Computed values

formula	symmetry	method	result
Pt3Ti2Mg	P4/mmm	HSE	softest optical mode frequency at q = 0 (negative if unstable) 63.85 1/cm
Ta3N2	R-3c	GGA-PBEsol	softest optical mode frequency at q = 0 (negative if unstable) 121.0 1/cm; ρ_ab (phonon-limited, 300 K) 41.71 μΩ·cm; e-ph resistivity at 300 K (I ∥ c) 36.99 μΩ·cm; electron-phonon coupling constant λ 0.681; electron mean free path at 300 K 3.272 nm